| Compound | System | Theory | Remark | Result |
|---|---|---|---|---|
| α-cristobalite SiO2(101) with 4.9 single silanols per nm² | band of the Si-O stretch of OH bonded to Hf and Si (one mode per cell) at the reacting site before the step O-HfCl3* + H2O2 → O-HfCl2(OOH)* + HCl (earlier: HfCl4 binds at O-H and loses Cl as HCl), 1.6 nm² cell | rev-vdW-DF2 | - | mean bond distance of the stretching bonds 1.688 Å |
| dimerized Si(100) slab (2×1 reconstruction, one terminal H per dimer atom) | band of the Hf-N stretch of N bonded to two C and Hf (mixed with the rock of CH3 bonded to N; symmetric N-C stretch of CH3 bonded to N; 2 modes per cell) at the reacting site after the step Si-H* + HfCp(NMe2)3 → Si-Hf(C5H5)(NMe2)2* + HNMe2, 1.2 nm² cell | rev-vdW-DF2 | the product may have lower forms | mean bond distance of the stretching bonds 2.027 Å |
| amorphous InGaZnO4 surface with 6.9 OH groups per nm² | band of the Ga-O stretch of OH bonded to Ga (one mode per cell) at the reacting site before the step O-H* + O-SiH2(NEt2)* → (O)2SiH2* + HNEt2 (earlier: SiH2(NEt2)2 binds at O-H and loses NEt2 as HNEt2), 1.2 nm² cell | r²SCAN+rVV10 | one small patch, and a learned potential made the glass | mean bond distance of the stretching bonds 1.825 Å; bond-parallel Cartesian force constant k_∥ between the two bonded atoms 16.2 eV/Å² |
| hydroxylated m-HfO2(-111) with 2.3 terminal and 2.3 bridging OH groups per nm² | band of the Hf-O stretch of O bonded to Hf and Mo (mixed with the skeletal bend at Mo bonded to five O; the lower in wavenumber of 2 such; 3 modes per cell) at the reacting site after the step O-MoO2Cl* + H2O → O-MoO2(OH)* + HCl (earlier: MoO2Cl2 binds at O-H and loses Cl as HCl), 1.3 nm² cell | r²SCAN+rVV10 | the product may have lower forms | mean bond distance of the stretching bonds 2.211 Å; bond-parallel Cartesian force constant k_∥ between the two bonded atoms 2.3 eV/Å² |
| Ir(111) with no preadsorbed species | band of the antisymmetric Ru-C stretch of CH bonded to two C and Ru (mixed with the skeletal bend at CH bonded to two C and Ru; 2 modes per cell) at the reacting site after the step RuCp2 → Ru(C5H5)* + C5H5*, 1.0 nm² cell | GGA-PBEsol | the product may have lower forms | mean bond distance of the stretching bonds 2.218 Å |
| β-Si3N4(0001) (OH: 6.0 nm⁻², NH: 6.0 nm⁻²) | band of the symmetric Hf-Cl stretch of Cl bonded to Hf (one mode per cell) at the reacting site after the step O-H* + HfCl4 → O-HfCl3* + HCl, 1.5 nm² cell | GGA-PBEsol | the product may have lower forms | mean bond distance of the stretching bonds 2.316 Å |
| bare Ru(0001) | band of the antisymmetric N-H stretch of NH2 bonded to two Ru (2 modes per cell) at the reacting site after the step N2H4 → NH2* + NH2* (N2H4 dissociates at its N-N bond), 1.0 nm² cell | GGA-PBEsol | the product may have lower forms | mean bond distance of the stretching bonds 1.027 Å |
| OH-terminated α-Al2O3(0001) with 15.3 bridging OH nm⁻² | band of the Mo-Cl stretch of Cl bonded to Mo (mixed with the skeletal bend at Mo bonded to three Cl and two O; the higher in wavenumber of 2 such; 2 modes per cell) at the reacting site after the step O-MoCl4* + H2O → O-MoCl3(OH)* + HCl (earlier: MoCl5 binds at O-H and loses Cl as HCl), 1.4 nm² cell | rev-vdW-DF2 | the product may have lower forms | mean bond distance of the stretching bonds 2.328 Å |